Relaxed structures from a DFT study of these cases:
- H2O adsorbed on a full inhibitor layer of butanethiol (bound by BuSH → C4H9S* + ½ H2; 6.1 per nm²) on bare W(110)
- the reaction C4H9S* + H2O → BuSH + OH* at a full inhibitor layer of butanethiol (bound by BuSH → C4H9S* + ½ H2; 6.1 per nm²) on bare W(110)

They can include metastable forms and reference structures, such as a clean host or a free molecule. Learned potentials proposed many of the starting structures, and made any amorphous part.

A slab (C36H83OS9W84), relaxed in r2SCAN+rVV10 with the first 42 atoms held:
213
Lattice="12.9382 0 0 -5.9863 11.47 0 0 0 30" pbc="T T F"
W 3.862 0.273 6
W 11.586 0.819 6
W 6.373 1.365 6
W 1.159 1.912 6
W 8.883 2.458 6
W 3.669 3.004 6
W -1.545 3.55 6
W 6.179 4.096 6
W 0.965 4.643 6
W 8.69 5.189 6
W 3.476 5.735 6
W -1.738 6.281 6
W 5.986 6.827 6
W 0.772 7.374 6
W 8.497 7.92 6
W 3.283 8.466 6
W -1.931 9.012 6
W 5.793 9.558 6
W 0.579 10.104 6
W -4.635 10.651 6
W 3.09 11.197 6
W 0 0 8.235
W 7.724 0.546 8.235
W 2.51 1.092 8.235
W 10.235 1.639 8.235
W 5.021 2.185 8.235
W -0.193 2.731 8.235
W 7.531 3.277 8.235
W 2.317 3.823 8.235
W 10.042 4.37 8.235
W 4.828 4.916 8.235
W -0.386 5.462 8.235
W 7.338 6.008 8.235
W 2.124 6.554 8.235
W -3.09 7.101 8.235
W 4.635 7.647 8.235
W -0.579 8.193 8.235
W 7.145 8.739 8.235
W 1.931 9.285 8.235
W -3.283 9.832 8.235
W 4.441 10.378 8.235
W -0.772 10.924 8.235
W 3.691 2.99 10.441
W -4.622 10.636 10.449
W 3.859 0.27 10.456
W 11.593 0.825 10.489
W 6.38 1.357 10.454
W 1.154 1.916 10.481
W 8.873 2.462 10.457
W -1.543 3.553 10.521
W 6.169 4.106 10.466
W 0.969 4.634 10.484
W 8.688 5.19 10.462
W 3.468 5.735 10.487
W -1.755 6.283 10.458
W 5.987 6.827 10.474
W 0.75 7.356 10.482
W 8.487 7.92 10.462
W 3.274 8.455 10.478
W -1.931 9.011 10.46
W 5.79 9.561 10.458
W 0.574 10.096 10.468
W 3.101 11.202 10.482
W 7.717 0.557 12.633
W 2.544 1.09 12.648
W 7.524 3.278 12.625
W 2.338 3.753 12.615
W 10.008 4.389 12.643
W -3.1 7.108 12.624
W -0.599 8.197 12.637
W 1.879 9.269 12.638
W -0.765 10.922 12.645
W 6.943 11.413 12.596
W 10.168 1.655 12.743
W 5.022 2.174 12.658
W -0.178 2.737 12.75
W 4.846 4.898 12.672
W 7.328 6.025 12.678
W 2.128 6.563 12.715
W 4.62 7.638 12.668
W 7.126 8.761 12.667
W -3.289 9.844 12.666
W 4.394 10.324 12.652
W -0.451 5.484 12.763
S 11.95 1.17 14.389
S 0.893 4.319 14.429
S 9.023 3.014 14.543
S -1.549 6.862 14.531
S 0.826 10.638 14.504
S 4.474 3.447 14.674
S 3.572 6.684 14.671
S 6.836 7.389 14.68
S -3.785 11.185 14.681
H 3.958 11.426 14.909
H 3.303 10.038 15.006
O 4.172 10.473 14.961
H -3.923 7.685 15.744
H -1.584 11.357 15.738
H 6.645 3.611 15.788
H -2.185 4.251 15.769
H 0.191 7.944 15.84
H 8.213 0.676 15.871
H 6.502 1.107 15.894
H 9.167 5.042 15.865
H 2.638 8.564 15.873
H -1.331 8.852 15.881
C 3.395 0.19 16.031
C 7.204 0.273 15.99
C 5.646 3.983 16.026
C 9.687 4.085 15.953
H 5.661 5.076 15.982
C -0.89 7.858 15.986
C 7.992 7.941 16.027
H 4.425 8.477 15.993
H 7.909 9.031 16.049
H 3.368 1.283 16.07
H 2.434 4.953 16.079
C 3.496 7.911 16.066
C -0.605 1.414 16.17
H 0.486 1.463 16.172
C 1.349 4.866 16.164
H 0.922 5.866 16.232
H -1.012 2.395 16.409
H 6.248 10.843 16.851
H 10.74 0.261 17.066
C 11.829 0.353 17.127
H 1.411 2.999 17.219
H 1.651 10.054 17.246
H 9.893 2.388 17.258
H 8.337 3.171 17.34
C 9.411 3.373 17.264
C 0.965 3.992 17.333
H -0.896 6.153 17.3
C -1.266 7.185 17.293
C 7.542 7.32 17.339
C -3.054 11.046 17.342
C 1.057 10.975 17.285
H 5.249 2.394 17.423
C 5.123 3.481 17.361
H 4.039 3.652 17.409
H -0.119 3.855 17.378
H 7.83 6.262 17.372
H -2.356 7.106 17.356
C 3.382 7.265 17.432
H 6.445 7.323 17.373
H -2.78 9.984 17.375
H 0.015 10.655 17.39
H -4.151 11.062 17.377
H 4.005 6.362 17.469
H 2.355 6.937 17.609
H 8.531 0.574 18.41
H -1.985 4.323 18.429
H 0.365 7.988 18.45
H 4.869 8.457 18.421
H 3.277 9.169 18.435
H 4.561 0.344 18.537
C 7.468 0.323 18.503
H 3.13 1.341 18.546
H 6.937 1.282 18.499
H 6.865 4.043 18.504
C 9.873 4.152 18.492
H 9.416 5.148 18.485
H 5.588 5.227 18.528
C -0.729 7.925 18.515
H -3.777 8.097 18.539
C 3.807 8.216 18.546
H -1.085 8.961 18.495
H 7.735 9.096 18.521
C 3.467 0.298 18.576
C 12.223 0.732 18.554
H 0.377 0.781 18.627
C 5.778 4.149 18.567
H 2.52 4.739 18.626
C 8.068 8.053 18.568
C 1.435 4.601 18.655
H 11.868 1.749 18.757
H 1.009 5.603 18.762
H 6.061 10.236 19.462
H 4.595 11.206 19.564
C 5.687 11.252 19.608
H 10.001 2.45 19.837
H 1.491 2.753 19.795
C 9.541 3.441 19.799
C -1.137 7.271 19.83
C 1.232 11.071 19.821
H 8.462 3.302 19.91
H -0.029 3.634 19.935
C 5.281 3.583 19.891
C 1.055 3.753 19.861
H -0.787 6.237 19.886
H -2.224 7.252 19.939
H 6.52 7.403 19.941
C 7.611 7.42 19.875
C 3.556 7.643 19.933
H 1.763 10.116 19.855
C -2.961 11.118 19.881
H 5.506 2.515 19.973
H 4.197 3.692 19.983
H 7.957 6.385 19.954
H -2.595 10.09 19.954
H 0.168 10.857 19.957
H -4.052 11.078 19.952
H 4.07 6.685 20.061
H 2.488 7.463 20.095
H 11.955 0.1 20.614
H 3.397 0.197 20.749
H 7.551 0.198 20.672
H 9.895 4.008 20.662
H 5.741 4.088 20.743
H -0.725 7.81 20.686
H 7.99 7.967 20.741
H 3.904 8.317 20.719
H 1.404 4.21 20.789

A slab (C36H83OS9W84), relaxed in r2SCAN+rVV10 with the first 42 atoms held:
213
Lattice="12.9382 0 0 -5.9863 11.47 0 0 0 30" pbc="T T F"
W 3.862 0.273 6
W 11.586 0.819 6
W 6.373 1.365 6
W 1.159 1.912 6
W 8.883 2.458 6
W 3.669 3.004 6
W -1.545 3.55 6
W 6.179 4.096 6
W 0.965 4.643 6
W 8.69 5.189 6
W 3.476 5.735 6
W -1.738 6.281 6
W 5.986 6.827 6
W 0.772 7.374 6
W 8.497 7.92 6
W 3.283 8.466 6
W -1.931 9.012 6
W 5.793 9.558 6
W 0.579 10.104 6
W -4.635 10.651 6
W 3.09 11.197 6
W 0 0 8.235
W 7.724 0.546 8.235
W 2.51 1.092 8.235
W 10.235 1.639 8.235
W 5.021 2.185 8.235
W -0.193 2.731 8.235
W 7.531 3.277 8.235
W 2.317 3.823 8.235
W 10.042 4.37 8.235
W 4.828 4.916 8.235
W -0.386 5.462 8.235
W 7.338 6.008 8.235
W 2.124 6.554 8.235
W -3.09 7.101 8.235
W 4.635 7.647 8.235
W -0.579 8.193 8.235
W 7.145 8.739 8.235
W 1.931 9.285 8.235
W -3.283 9.832 8.235
W 4.441 10.378 8.235
W -0.772 10.924 8.235
W 3.69 2.986 10.439
W 3.863 0.269 10.459
W 11.59 0.824 10.49
W 6.381 1.355 10.458
W 1.155 1.918 10.481
W 8.875 2.46 10.461
W -1.545 3.551 10.521
W 6.173 4.104 10.459
W 0.967 4.636 10.485
W 8.688 5.189 10.465
W 3.468 5.734 10.477
W -1.756 6.285 10.456
W 5.993 6.825 10.465
W 0.75 7.356 10.485
W 8.483 7.924 10.46
W 3.278 8.45 10.47
W -1.931 9.011 10.464
W 5.784 9.565 10.464
W 0.577 10.094 10.474
W -4.623 10.638 10.454
W 3.098 11.204 10.487
W 7.719 0.55 12.642
W 7.52 3.275 12.618
W 2.349 3.752 12.615
W 10.01 4.385 12.638
W 4.856 4.908 12.637
W -3.107 7.106 12.62
W 4.598 7.633 12.642
W -0.601 8.198 12.641
W 1.89 9.271 12.643
W -0.77 10.928 12.649
W 6.948 11.424 12.595
W 2.547 1.09 12.652
W 5.025 2.179 12.665
W -0.172 2.748 12.74
W 7.321 6.038 12.694
W 2.139 6.543 12.718
W 7.129 8.761 12.666
W -3.285 9.849 12.675
W 4.411 10.325 12.673
W 10.178 1.634 12.761
W -0.456 5.489 12.757
S 11.957 1.204 14.404
S 0.923 4.382 14.431
S 9.007 2.975 14.523
S -1.607 6.874 14.531
S 0.858 10.572 14.483
S 4.469 3.52 14.655
S 3.481 6.897 14.721
S 6.861 7.409 14.718
S -3.768 11.198 14.699
H 4.806 9.133 15.013
O 4.694 10.103 14.997
H 5.619 10.419 14.97
H 6.643 3.892 15.706
H -2.175 4.193 15.73
H -3.872 7.748 15.715
H 2.921 9.076 15.746
H 8.575 0.186 15.788
H 7.056 1.118 15.813
H 9.197 5.019 15.816
H -1.567 11.342 15.77
C 7.493 0.122 15.932
C 9.694 4.051 15.915
H 1.666 7.871 15.881
H -0.1 8.258 15.858
H -1.761 8.85 15.886
C 3.42 0.224 16.036
H 3.435 1.317 16.026
C 5.613 4.097 16.008
H 2.447 5.147 16.043
H 5.469 5.181 16.044
C -1.139 7.958 15.993
C 2.732 8.037 16.003
H 0.536 1.677 16.117
C 8.045 7.919 16.058
C -0.549 1.57 16.152
C 1.378 4.958 16.163
H 7.905 8.999 16.162
H 0.858 5.911 16.259
H -1.001 2.54 16.355
H 6.484 11.05 16.97
H 10.889 0.335 17.093
C 11.964 0.533 17.169
H 9.787 2.33 17.198
H 1.624 3.091 17.199
C 9.397 3.354 17.23
H 5.567 2.399 17.337
H 8.311 3.25 17.336
C 5.228 3.442 17.323
C 1.122 4.054 17.343
H -0.902 6.233 17.263
H 8.164 6.194 17.349
C -1.374 7.222 17.297
H 1.528 9.924 17.285
H 0.047 10.852 17.325
C 1.136 10.945 17.251
H 4.133 3.397 17.393
H 3.594 6.663 17.421
H -2.444 7.03 17.416
H 6.627 7.012 17.401
C 7.708 7.19 17.352
C 3.189 7.683 17.413
H -2.863 10.081 17.434
H -4.157 11.249 17.41
C -3.064 11.157 17.369
H 0.055 3.848 17.458
H 5.149 8.588 17.484
C 4.21 8.615 18.05
H 3.853 9.649 17.993
H 2.311 7.651 18.071
H 8.743 0.372 18.342
H 7.245 1.266 18.446
H -1.88 4.117 18.371
C 9.965 4.075 18.449
H 9.634 5.117 18.444
H 0.242 8.124 18.387
C 7.658 0.251 18.45
H 4.606 0.385 18.532
H 3.238 1.464 18.527
C 5.759 4.19 18.541
H 6.845 4.309 18.465
H 5.354 5.209 18.526
C -0.839 7.988 18.504
H -3.76 8.262 18.522
H -1.262 8.998 18.516
C 3.513 0.404 18.579
C 12.317 1.027 18.57
H 0.457 1.214 18.621
C 1.636 4.702 18.631
H 2.719 4.851 18.556
C 8.129 7.963 18.601
H 7.561 8.901 18.631
H 11.838 1.997 18.733
H 1.202 5.703 18.726
C 4.443 8.214 19.501
H 4.716 7.158 19.567
H 6.44 10.577 19.559
H 4.85 11.33 19.647
C 11.911 0.063 19.672
H 9.875 2.367 19.791
H 1.76 2.888 19.822
C 9.559 3.414 19.76
H -0.731 6.272 19.831
C -1.134 7.288 19.824
H 1.799 10.031 19.8
C 1.362 11.034 19.773
H 5.815 2.501 19.906
H 8.474 3.429 19.886
C 5.4 3.512 19.857
C 1.311 3.883 19.873
H 8.534 6.282 19.917
C 7.914 7.182 19.891
H 0.283 10.924 19.918
C -2.944 11.283 19.902
H 4.315 3.423 19.968
H 0.231 3.749 19.985
H 6.876 6.86 19.987
H -2.21 7.212 19.997
H 5.231 8.793 19.98
H -2.636 10.238 19.999
H -4.034 11.307 19.977
H 3.528 8.345 20.086
H 7.745 0.125 20.622
H 10.002 3.923 20.619
H 12.156 0.46 20.659
H 5.779 4.071 20.715
H -0.697 7.827 20.668
H 3.45 0.361 20.755
H 1.684 4.371 20.776
H 8.162 7.782 20.769

A slab (C36H81S9W84), relaxed in r2SCAN+rVV10 with the first 42 atoms held:
210
Lattice="12.9382 0 0 -5.9863 11.47 0 0 0 30" pbc="T T F"
W 3.862 0.273 6
W 11.586 0.819 6
W 6.373 1.365 6
W 1.159 1.912 6
W 8.883 2.458 6
W 3.669 3.004 6
W -1.545 3.55 6
W 6.179 4.096 6
W 0.965 4.643 6
W 8.69 5.189 6
W 3.476 5.735 6
W -1.738 6.281 6
W 5.986 6.827 6
W 0.772 7.374 6
W 8.497 7.92 6
W 3.283 8.466 6
W -1.931 9.012 6
W 5.793 9.558 6
W 0.579 10.104 6
W -4.635 10.651 6
W 3.09 11.197 6
W 0 0 8.235
W 7.724 0.546 8.235
W 2.51 1.092 8.235
W 10.235 1.639 8.235
W 5.021 2.185 8.235
W -0.193 2.731 8.235
W 7.531 3.277 8.235
W 2.317 3.823 8.235
W 10.042 4.37 8.235
W 4.828 4.916 8.235
W -0.386 5.462 8.235
W 7.338 6.008 8.235
W 2.124 6.554 8.235
W -3.09 7.101 8.235
W 4.635 7.647 8.235
W -0.579 8.193 8.235
W 7.145 8.739 8.235
W 1.931 9.285 8.235
W -3.283 9.832 8.235
W 4.441 10.378 8.235
W -0.772 10.924 8.235
W 3.855 0.272 10.445
W 6.381 1.351 10.449
W 8.874 2.47 10.448
W 3.681 2.999 10.445
W -1.746 6.288 10.448
W 8.501 7.928 10.435
W 11.584 0.82 10.476
W 1.162 1.916 10.492
W -1.548 3.562 10.498
W 6.162 4.096 10.455
W 0.972 4.642 10.495
W 8.686 5.197 10.465
W 3.476 5.739 10.517
W 5.994 6.84 10.484
W 0.755 7.362 10.485
W 3.278 8.444 10.481
W -1.922 9.007 10.451
W 5.794 9.557 10.501
W 0.578 10.093 10.465
W -4.629 10.645 10.454
W 3.101 11.205 10.487
W 7.709 0.55 12.615
W 2.516 1.099 12.618
W 5.019 2.155 12.626
W -0.209 2.7 12.613
W 7.52 3.254 12.63
W 10.033 4.376 12.633
W 4.874 4.915 12.645
W 7.346 5.988 12.587
W -3.11 7.092 12.622
W -0.593 8.195 12.632
W -3.279 9.82 12.62
W 4.379 10.297 12.612
W -0.788 10.922 12.642
W 2.141 6.612 12.69
W 7.143 8.715 12.659
W 1.888 9.283 12.668
W 10.193 1.646 12.759
W 2.351 3.787 12.758
W -0.423 5.479 12.778
W -5.965 11.461 12.754
W 4.678 7.604 12.873
S 11.214 0.237 14.412
S 9.055 3.064 14.523
S 4.194 3.402 14.512
S 0.645 4.089 14.451
S -1.565 6.88 14.516
S 0.788 10.646 14.484
S -4.168 11.101 14.464
S 3.314 6.764 14.798
S 6.222 8.396 14.85
H 6.77 6.066 15.12
H 8.112 7.141 15.596
H 6.841 1.246 15.732
C 7.035 6.97 15.695
H 2.212 8.73 15.715
H 3.58 0.472 15.839
H 9.172 5.12 15.788
H -1.399 8.921 15.791
H 6.047 3.879 15.933
C 7.222 0.246 15.961
H 8.315 0.281 15.98
C 2.503 0.394 16.015
C 9.562 4.12 15.991
H 10.655 4.17 15.968
C -1.035 7.91 15.993
H 0.059 7.924 15.98
C 11.584 0.833 16.129
H -0.273 0.982 16.129
H 2.089 1.404 16.071
C 4.971 3.982 16.104
C 3.022 8.086 16.062
H 3.94 8.679 16.079
H 11.099 1.809 16.182
C 0.986 4.671 16.19
H 2.07 4.801 16.213
H 4.713 5.039 16.175
H 0.526 5.659 16.225
H -3.387 10.02 17.106
H 5.621 10.401 17.117
H 4.823 2.16 17.247
H 0.942 2.784 17.23
H 7.93 3.49 17.233
H -0.59 3.635 17.238
H 5.542 6.824 17.241
C 6.634 6.805 17.152
H -2.702 7.296 17.185
C -3.833 11.016 17.222
H -0.443 11.148 17.174
C 0.653 11.137 17.235
H 4.071 11.216 17.19
C 5.153 11.383 17.243
H 3.389 3.165 17.311
C 4.485 3.201 17.31
C 9.025 3.534 17.282
C 0.493 3.781 17.308
C -1.609 7.325 17.266
H 0.937 10.081 17.318
H -4.917 10.854 17.255
H 9.358 2.494 17.388
H -1.293 6.279 17.369
C 2.745 7.467 17.425
H 6.946 5.804 17.478
H 3.305 6.528 17.524
H 1.689 7.189 17.513
H 8.321 7.872 17.949
H 6.865 8.83 17.851
C 7.237 7.832 18.103
H 6.769 1.458 18.429
H 9.094 5.365 18.414
H -1.54 9.142 18.416
C 2.618 0.181 18.527
H 3.707 0.302 18.502
C 7.097 0.414 18.486
H 8.193 0.449 18.5
C 9.456 4.335 18.508
H 10.55 4.407 18.521
C -1.207 8.103 18.515
H 4.203 8.613 18.492
H 2.618 9.342 18.482
C 11.511 0.526 18.592
H -0.345 0.704 18.614
H 2.212 1.197 18.593
C 4.967 3.833 18.614
H 6.061 3.89 18.602
H -0.114 8.149 18.579
C 3.136 8.382 18.579
H 11.05 1.518 18.672
C 0.847 4.398 18.662
H 1.933 4.545 18.714
H 4.62 4.872 18.655
H 0.412 5.403 18.72
C 6.936 7.506 19.56
H -2.866 7.436 19.748
H 5.859 7.478 19.744
H -3.376 9.836 19.715
H 5.593 10.16 19.748
H 0.818 2.568 19.834
H -0.707 3.448 19.847
C 8.969 3.727 19.816
H 7.336 6.524 19.83
C -1.774 7.49 19.789
H -4.865 10.769 19.824
C -3.777 10.851 19.756
H 4.039 10.988 19.813
C 5.121 11.145 19.787
H -0.486 11.184 19.787
C 0.606 11.245 19.774
H 4.879 2.059 19.863
H 9.334 2.702 19.934
H 3.415 3.039 19.907
C 4.506 3.085 19.858
C 0.379 3.569 19.85
H 7.877 3.688 19.853
H -1.405 6.471 19.932
C 2.842 7.766 19.94
H 0.986 10.225 19.881
H 3.362 6.81 20.055
H 1.773 7.569 20.061
H 7.372 8.241 20.241
H 11.4 0.149 20.727
H 6.904 0.343 20.653
H 9.31 4.306 20.677
H -1.502 8.073 20.672
H -3.417 11.316 20.676
H 4.86 3.574 20.768
H 0.66 4.04 20.794
H 3.157 8.419 20.757

A slab (C32H73OS8W84), relaxed in r2SCAN+rVV10 with the first 42 atoms held:
198
Lattice="12.9382 0 0 -5.9863 11.47 0 0 0 30" pbc="T T F"
W 3.862 0.273 6
W 11.586 0.819 6
W 6.373 1.365 6
W 1.159 1.912 6
W 8.883 2.458 6
W 3.669 3.004 6
W -1.545 3.55 6
W 6.179 4.096 6
W 0.965 4.643 6
W 8.69 5.189 6
W 3.476 5.735 6
W -1.738 6.281 6
W 5.986 6.827 6
W 0.772 7.374 6
W 8.497 7.92 6
W 3.283 8.466 6
W -1.931 9.012 6
W 5.793 9.558 6
W 0.579 10.104 6
W -4.635 10.651 6
W 3.09 11.197 6
W 0 0 8.235
W 7.724 0.546 8.235
W 2.51 1.092 8.235
W 10.235 1.639 8.235
W 5.021 2.185 8.235
W -0.193 2.731 8.235
W 7.531 3.277 8.235
W 2.317 3.823 8.235
W 10.042 4.37 8.235
W 4.828 4.916 8.235
W -0.386 5.462 8.235
W 7.338 6.008 8.235
W 2.124 6.554 8.235
W -3.09 7.101 8.235
W 4.635 7.647 8.235
W -0.579 8.193 8.235
W 7.145 8.739 8.235
W 1.931 9.285 8.235
W -3.283 9.832 8.235
W 4.441 10.378 8.235
W -0.772 10.924 8.235
W 3.858 0.27 10.449
W 8.875 2.472 10.448
W 3.683 2.993 10.446
W -1.751 6.284 10.447
W -1.919 9.011 10.448
W 11.586 0.823 10.489
W 6.38 1.354 10.455
W 1.165 1.91 10.498
W -1.542 3.558 10.499
W 6.171 4.103 10.46
W 0.971 4.638 10.493
W 8.683 5.192 10.466
W 3.467 5.724 10.492
W 5.997 6.833 10.467
W 0.754 7.359 10.487
W 8.479 7.927 10.462
W 3.281 8.455 10.468
W 5.798 9.579 10.496
W 0.581 10.098 10.468
W -4.631 10.643 10.456
W 3.101 11.209 10.49
W 7.719 0.553 12.618
W 2.524 1.09 12.63
W 5.023 2.16 12.636
W -0.19 2.717 12.617
W 7.527 3.28 12.627
W 10.039 4.378 12.631
W 4.871 4.934 12.624
W -3.067 7.089 12.594
W -0.584 8.198 12.637
W -3.264 9.813 12.621
W 4.403 10.3 12.649
W 2.363 3.766 12.741
W 7.307 6.024 12.677
W 2.132 6.592 12.687
W 4.606 7.649 12.673
W 7.131 8.699 12.679
W 1.889 9.289 12.667
W -0.788 10.925 12.651
W 10.192 1.644 12.751
W -0.42 5.478 12.771
W -5.941 11.419 12.754
S 11.269 0.286 14.42
O 7.288 7.365 14.376
S 9.059 3.088 14.518
S 4.253 3.446 14.536
S 0.706 4.167 14.458
S -1.601 6.859 14.52
S 0.806 10.611 14.483
S -4.156 11.052 14.509
S 3.471 6.88 14.71
H 8.168 7.522 14.754
H 3.652 0.558 15.74
H 6.943 1.219 15.723
H -1.508 8.941 15.745
H 3.518 9.105 15.702
H 6.231 3.997 15.777
C 7.309 0.211 15.942
H 8.402 0.221 15.934
H 8.954 5.086 15.861
C 2.587 0.469 15.976
H 2.155 1.475 15.988
C 5.173 4.129 16.017
C 9.468 4.134 16.022
H 10.547 4.313 15.991
H 4.942 5.196 16.045
C -1.126 7.942 15.976
H -0.034 7.984 15.983
C 3.095 8.147 16.015
C 11.721 0.933 16.102
H -0.134 1.057 16.057
H 11.259 1.92 16.142
H 2.008 8.247 16.058
C 1.115 4.815 16.165
H 2.206 4.865 16.172
H 0.722 5.834 16.172
H 0.952 2.962 17.246
H 7.948 3.244 17.244
H -0.521 3.916 17.244
H -2.789 7.399 17.221
H -3.177 10.192 17.203
H 5.751 10.525 17.15
H -0.343 11.12 17.172
C 0.753 11.114 17.227
H 4.223 11.387 17.238
C 11.296 0.053 17.255
H 5.09 2.374 17.258
H 3.651 3.369 17.329
C 4.747 3.416 17.285
C 9.026 3.436 17.292
C 0.571 3.988 17.308
H -1.423 6.308 17.337
C -1.693 7.368 17.259
C 3.664 7.648 17.333
H 4.759 7.636 17.274
H 1.047 10.062 17.321
C -3.662 11.174 17.259
H 9.498 2.448 17.357
H -4.736 10.974 17.358
H 3.357 6.604 17.479
H 3.895 0.636 18.397
H 6.878 1.45 18.391
H -1.434 9.169 18.414
H 3.494 9.509 18.407
C 7.201 0.406 18.466
H 8.297 0.437 18.48
C 2.818 0.461 18.489
H 2.36 1.457 18.502
C 5.264 4.111 18.542
H 6.355 4.191 18.493
C 9.354 4.241 18.546
H 10.424 4.481 18.545
H 8.833 5.204 18.505
H -0.1 8.047 18.53
C -1.195 8.103 18.499
C 3.211 8.459 18.54
C 11.722 0.69 18.577
H -0.129 0.826 18.572
H 11.299 1.699 18.638
C 0.972 4.605 18.648
H 4.891 5.141 18.555
H 2.116 8.443 18.586
H 2.065 4.678 18.693
H 0.6 5.637 18.692
H 0.848 2.798 19.847
C 4.851 3.396 19.822
C 8.997 3.507 19.833
H -0.633 3.753 19.839
C 0.458 3.82 19.848
C -1.777 7.536 19.786
H -2.869 7.596 19.782
C 3.782 7.925 19.846
H 4.875 7.911 19.82
H -2.996 10.224 19.82
H 5.736 10.342 19.762
C -3.468 11.209 19.795
H -0.389 11.234 19.784
C 0.704 11.264 19.763
C 5.324 11.354 19.801
H 5.247 2.378 19.853
H 9.533 2.557 19.905
H 3.762 3.323 19.896
H 7.929 3.281 19.877
H -1.509 6.482 19.906
H 1.061 10.236 19.876
H -4.544 11.059 19.924
H 4.237 11.262 19.867
H 3.446 6.899 20.025
H 7.025 0.363 20.634
H 2.882 0.305 20.656
H 11.661 0.355 20.721
H 5.211 3.922 20.709
H 9.248 4.101 20.714
H -1.414 8.075 20.663
H 3.477 8.531 20.702
H 0.756 4.29 20.787

A slab (C32H73OS8W84), relaxed in r2SCAN+rVV10 with the first 42 atoms held:
198
Lattice="12.9382 0 0 -5.9863 11.47 0 0 0 30" pbc="T T F"
W 3.862 0.273 6
W 11.586 0.819 6
W 6.373 1.366 6
W 1.159 1.912 6
W 8.883 2.458 6
W 3.669 3.004 6
W -1.545 3.55 6
W 6.18 4.096 6
W 0.966 4.643 6
W 8.69 5.189 6
W 3.476 5.735 6
W -1.738 6.281 6
W 5.986 6.827 6
W 0.772 7.374 6
W 8.497 7.92 6
W 3.283 8.466 6
W -1.931 9.012 6
W 5.793 9.558 6
W 0.579 10.104 6
W -4.635 10.651 6
W 3.09 11.197 6
W 0 0 8.235
W 7.724 0.546 8.235
W 2.51 1.092 8.235
W 10.235 1.639 8.235
W 5.021 2.185 8.235
W -0.193 2.731 8.235
W 7.531 3.277 8.235
W 2.317 3.823 8.235
W 10.042 4.37 8.235
W 4.828 4.916 8.235
W -0.386 5.462 8.235
W 7.338 6.008 8.235
W 2.124 6.554 8.235
W -3.09 7.1 8.235
W 4.635 7.647 8.235
W -0.579 8.193 8.235
W 7.145 8.739 8.235
W 1.931 9.285 8.235
W -3.283 9.832 8.235
W 4.442 10.378 8.235
W -0.772 10.924 8.235
W 3.857 0.272 10.447
W 8.876 2.471 10.446
W 3.683 2.993 10.445
W -1.752 6.286 10.448
W -1.92 9.008 10.448
W 11.586 0.822 10.489
W 6.381 1.353 10.455
W 1.165 1.91 10.498
W -1.542 3.557 10.499
W 6.17 4.102 10.461
W 0.971 4.638 10.493
W 8.685 5.188 10.462
W 3.465 5.721 10.489
W 5.997 6.831 10.465
W 0.755 7.358 10.489
W 8.477 7.924 10.463
W 3.28 8.456 10.466
W 5.802 9.577 10.502
W 0.581 10.097 10.465
W -4.631 10.643 10.454
W 3.102 11.208 10.49
W 7.716 0.55 12.619
W 2.52 1.089 12.628
W 5.021 2.158 12.635
W -0.193 2.717 12.618
W 7.523 3.279 12.628
W 10.039 4.381 12.627
W 4.865 4.928 12.626
W -3.082 7.087 12.603
W -0.585 8.199 12.635
W -3.269 9.81 12.612
W -0.789 10.925 12.648
W 2.361 3.768 12.744
W 7.312 6.014 12.675
W 2.137 6.59 12.694
W 4.597 7.653 12.652
W 7.146 8.682 12.693
W 1.891 9.288 12.663
W 4.405 10.304 12.654
W 10.192 1.645 12.751
W -0.418 5.478 12.774
W -5.947 11.418 12.757
S 11.264 0.291 14.426
O 7.241 7.356 14.387
S 9.058 3.093 14.515
S 4.241 3.438 14.534
S 0.703 4.166 14.461
S -1.591 6.878 14.513
S 0.797 10.598 14.481
S -4.16 11.046 14.498
S 3.488 6.897 14.719
H 6.377 7.225 14.809
H 6.94 1.212 15.711
H 3.507 9.125 15.713
H 3.628 0.547 15.753
H 6.199 4 15.802
H 8.978 5.111 15.836
H -1.503 8.941 15.756
C 7.301 0.203 15.936
H 8.395 0.209 15.93
C 2.561 0.452 15.979
H 2.125 1.456 15.994
C 5.136 4.111 16.035
C 9.475 4.152 16.008
H 10.556 4.313 15.979
C -1.124 7.941 15.983
H -0.032 7.98 16
C 3.09 8.163 16.022
C 11.71 0.931 16.112
H -0.146 1.056 16.072
H 4.882 5.173 16.076
H 2.002 8.254 16.053
H 11.247 1.918 16.153
C 1.112 4.817 16.169
H 2.202 4.87 16.176
H 0.714 5.834 16.175
H 7.939 3.284 17.227
H -0.521 3.909 17.245
H -2.8 7.389 17.201
H -3.21 10.164 17.191
H 5.735 10.52 17.156
H -0.355 11.123 17.166
C 0.742 11.113 17.223
H 4.207 11.383 17.24
C 11.28 0.049 17.26
H 5.062 2.342 17.257
H 0.958 2.965 17.252
H 3.615 3.325 17.332
C 4.711 3.381 17.292
C 9.019 3.464 17.28
C 0.571 3.988 17.311
H -1.432 6.301 17.335
C -1.705 7.361 17.256
C 3.646 7.666 17.345
H 4.744 7.671 17.308
H 1.031 10.062 17.322
H -4.768 10.945 17.346
C -3.694 11.146 17.254
H 9.48 2.472 17.351
H 3.353 6.617 17.483
H 3.858 0.6 18.405
H 6.864 1.454 18.383
H -1.467 9.161 18.415
H 3.436 9.518 18.428
C 2.781 0.424 18.491
C 7.189 0.41 18.459
H 8.285 0.443 18.473
H 2.322 1.42 18.51
H 6.31 4.153 18.512
C 9.35 4.268 18.534
H 10.42 4.504 18.535
H 8.833 5.234 18.492
H -0.128 8.048 18.542
C -1.222 8.097 18.501
C 11.701 0.682 18.586
H -0.149 0.817 18.584
H 11.28 1.692 18.647
C 5.219 4.07 18.556
H 4.843 5.099 18.573
H 2.071 8.433 18.579
C 3.166 8.464 18.55
C 0.963 4.61 18.652
H 2.056 4.689 18.701
H 0.586 5.639 18.693
C 4.802 3.348 19.831
C 8.988 3.536 19.82
H -0.641 3.75 19.836
C -1.812 7.526 19.784
H -2.904 7.575 19.768
H -3.034 10.18 19.811
H 5.707 10.331 19.764
C -3.51 11.163 19.791
H -0.399 11.231 19.777
C 0.694 11.268 19.758
C 5.298 11.344 19.806
H 5.195 2.328 19.856
H 9.524 2.586 19.896
H 0.844 2.803 19.851
H 3.713 3.279 19.903
H 7.92 3.309 19.862
C 0.45 3.823 19.85
H -1.534 6.475 19.908
C 3.722 7.927 19.862
H 4.815 7.928 19.854
H 1.057 10.243 19.873
H -4.585 11.009 19.913
H 4.211 11.255 19.87
H 3.397 6.896 20.026
H 7.011 0.371 20.627
H 2.834 0.254 20.658
H 11.636 0.339 20.729
H 5.163 3.867 20.722
H 9.236 4.131 20.702
H -1.464 8.07 20.664
H 3.394 8.522 20.717
H 0.741 4.294 20.791
